{"compound": "orthorhombic ordered In0.2Al0.8Sb0.2As0.8", "space_group": "Imm2", "system": "(001)-plane biaxial strain: +1.5%", "method": "DFT-PBEsol", "remark": "doubtful", "static dielectric constant": 13.4}
{"compound": "trigonal Nb2TaWC2", "space_group": "P3m1", "method": "DFT-PBEsol", "phonon-limited resistivity at 300 K [μΩ cm]": 19.9}